DFT results

Q: What does LDA give for a sheet of Ga6Te3Se2S (remark: doubtful: it includes the strain energy of another functional's geometry)?
A: The mixing energy relative to isostructural Ga2TeSe and Ga2TeS sheets is -1.882 meV/atom.